GGA-PBEsol predicts that the Ti2VC3 (001) surface in Immm (thickness t = 18.0 Å) has a work function Φ of 3.6 eV. GGA-PBE predicts that the CuAu-type NiPt (110) surface (thickness t = 5.8 Å) has a work function Φ of 5.3 eV. GGA-PBE predicts that the fcc nickel (001) surface (thickness t = 3.5 Å) has a work function Φ of 5.0 eV. In experiments on it, the work function is 5.22 eV ((001) face). LDA gives a 2D sheet of SnHgS2 in R3m (3 layers thick) (remark: doubtful) a work function Φ of 6.4 eV. RPBE predicts that a slab model of the (110) surface of HfZrZn (~9 Å thick) has a work function Φ of 4.0 eV. LDA gives the PtAg3Cu4 (11-20) surface in R3m (thickness t = 4.1 Å) a work function Φ of 4.7 eV. GGA-PBE gives the ordered NbAs0.5P0.5 (010) surface in Imm2 (thickness t = 6.8 Å) a work function Φ of 4.7 eV. LDA predicts that the ordered Ga0.5Al0.5Sb (11-20) surface in R3m (thickness t = 6.5 Å) has a work function Φ of 4.8 eV.